DFT results

Compound & Space group & Case & Functional & Remark & Transition level above valence band (+1/0) [eV] & Transition level below conduction band (+1/0) [eV] & Transition level above valence band (0/-1) [eV] & Transition level below conduction band (0/-1) [eV] \\
\hline
ZrO2 (zirconia) & P42/nmc & niobium atom occupying a zirconium lattice site (Nb_Zr) & HSE06 & less sure for a partly filled d or f shell; the host's gap may be too narrow; this method missed its lab check & 4.15 & 1.59 & 4.64 & 1.10 \\